Computed values

HISS predicts that the (110) surface of MgNbCo2 (space group Fm-3m) (4.2 Å film) (remark: doubtful) has a WF of 4.35 eV.

DFT-PBEsol gives a (100)-oriented surface of Ir4Ni (space group I4/m) (8.9-Å-thick slab) a WF of 5.10 eV.